{"formula": "HfTa2O6", "sg": "P-3m1, trigonal", "case": "on the lattice of HfZr2O6", "xc": "PBEsol", "mean distance to the nearest neighbour [Å]": 2.171, "mean distance from the Ta site to its 8 nearest neighbours [Å]": 2.176}
{"formula": "Pt3Cd3SnSb", "sg": "Pm", "case": "+2% biaxial strain in the (100) plane, other dimensions held", "xc": "PBE", "mean distance to the nearest neighbour [Å]": 2.744, "shortest distance from Sn to its first shell of neighbours [Å]": 2.649, "longest distance from Sn to its first shell of neighbours [Å]": 2.819}
{"formula": "ordered Sn0.25Si0.25Ge0.5", "sg": "P6_3mc, hexagonal", "case": "+1.6% biaxial strain in the (0001) plane, other dimensions held", "xc": "PBEsol", "mean distance to the nearest neighbour [Å]": 2.501, "shortest distance from Ge to its first shell of neighbours [Å]": 2.441, "longest distance from Ge to its first shell of neighbours [Å]": 2.651}
{"formula": "ordered W0.5Mo0.5S2", "case": "2D form, +1% biaxial strain in its plane", "xc": "PBE", "mean distance to the nearest neighbour [Å]": 2.420, "height between the outermost atoms [Å]": 3.112, "shortest distance from Mo to its first shell of neighbours [Å]": 2.422, "longest distance from Mo to its first shell of neighbours [Å]": 2.429}